Computed values

Calculations on Sr3Sc2Si3O12 (Ia-3d) with r²SCAN yield an electron density of states mass of 0.83 m_e, an effective density of conduction states at 300 K of 1.9e+19 per cm³, a distance to the next conduction band of 0.71 eV, a hole mass of 4.6 m_e, a hole density of states mass of 7.0 m_e and an effective density of valence states at 300 K of 4.6e+20 per cm³.
Calculations on SiH3Te (No. 2) with r2SCAN+rVV10 yield an electron density of states mass of 2.2 m_e, an effective density of conduction states at 300 K of 8.1e+19 per cm³, a distance to the next conduction band of 2.34 eV, a hole mass of 0.096 m_e, a hole density of states mass of 2.3 m_e and an effective density of valence states at 300 K of 8.9e+19 per cm³.
Calculations on Ba4As2O (No. 11) with r2SCAN+rVV10 yield an electron density of states mass of 0.37 m_e, an effective density of conduction states at 300 K of 5.7e+18 per cm³, a distance to the next conduction band of 0.50 eV, a hole mass of 0.58 m_e, a hole density of states mass of 1.4 m_e and an effective density of valence states at 300 K of 4e+19 per cm³.
With r²SCAN, we obtain for TbHS (P-6m2) an electron density of states mass of 0.32 m_e, an effective density of conduction states at 300 K of 4.5e+18 per cm³, a distance to the next conduction band of 2.16 eV, a hole mass of 0.27 m_e, a hole density of states mass of 0.34 m_e and an effective density of valence states at 300 K of 4.9e+18 per cm³.
Calculations on SrTi2O5 (No. 63) with r²SCAN yield an electron density of states mass of 3.2 m_e, an effective density of conduction states at 300 K of 1.4e+20 per cm³, a distance to the next conduction band of 0.00 eV, a hole mass of 1.2 m_e, a hole density of states mass of 3.7 m_e and an effective density of valence states at 300 K of 1.8e+20 per cm³.
Calculations on K3InNp2O9 (No. 164) with r²SCAN yield an electron density of states mass of 15 m_e, an effective density of conduction states at 300 K of 1.5e+21 per cm³, a distance to the next conduction band of its spin of 0.00 eV, a hole density of states mass of 44 m_e, an effective density of valence states at 300 K of 7.3e+21 per cm³ and a distance to the next valence band of its spin of 0.29 eV.
With r2SCAN+U, we obtain for MgCo2F6 (No. 146) an electron density of states mass of 42 m_e, an effective density of conduction states at 300 K of 6.9e+21 per cm³, a distance to the next conduction band of its spin of 0.46 eV, a hole mass of 47 m_e, a hole density of states mass of 29 m_e and an effective density of valence states at 300 K of 3.9e+21 per cm³.
With r2SCAN+rVV10, we obtain for Tl3PO3S (No. 173) an electron density of states mass of 0.61 m_e, an effective density of conduction states at 300 K of 1.2e+19 per cm³, a distance to the next conduction band of 0.46 eV, a hole mass of 1.5 m_e, a hole density of states mass of 3.1 m_e and an effective density of valence states at 300 K of 1.4e+20 per cm³.